With GGA-PBEsol, we obtain for L11 NiCu(10-10) (space group R-3m) (5.0 Å thick layer) (remark: doubtful) a maximum atom-resolved spin moment of 0.565 Bohr magnetons. Calculations on In2AlPSb2(11-20) (space group P3m1) (8.7 Å thick layer) with GGA-PBE (remark: doubtful: it includes the strain energy of another functional's geometry) yield a specific surface energy of 0.24 J m⁻². With PBE+D3(BJ), we obtain for a nanosheet of ScSbSe2Te (space group R3m) (3L) (remark: doubtful) an electron work function of 5.57 eV. With MACE-MPA-0 (machine-learned potential), we obtain for the neutral V_Zr defect in Zr3Hg (space group Pm-3n) (supercell size: 32 atoms, chemical potential limit: Hg-rich) a defect formation energy of 1.75 eV. With LDA, we obtain for the (001) surface of alpha-cristobalite SiO2 (space group P41212) (5.2 Å film) an average nearest-neighbor distance ⟨dNN⟩ of 1.566 Å, a film thickness (nucleus to nucleus) of 3.549 Å and a minimum interatomic distance of 1.523 Å. With PBE+D3(BJ), we obtain for BiSbSeTe2 (space group R3m) a lattice constant a of 4.244 Å and a unit-cell parameter c of 29.51 Å. With GGA-PBE, we obtain for TiGeSi(001) (space group C2/c) (6.5 Å thick layer) an average nearest-neighbor distance ⟨dNN⟩ of 2.587 Å, a film thickness (nucleus to nucleus) of 4.758 Å and a minimum interatomic distance of 2.483 Å. Calculations on Ag2CuSn(100) (space group Pmn21) (6.9 Å thick layer) with GGA-PBE (remark: doubtful: it includes the strain energy of another functional's geometry) yield a specific surface energy of 0.56 J m⁻².